Crystal  Symmetry  Case  Theory  Energy of formation [eV]
ScInGaN₃  C2  neutral N vacancy (site 3 of 3), 36-atom cell, from the pure elements  SevenNet-0 (machine-learned potential)  2.30
Ra₂CuPoO₆  Fm-3m  neutral antisite Po on the Cu sublattice, 40-atom cell, from the pure elements  DFT-r2SCAN  -2.61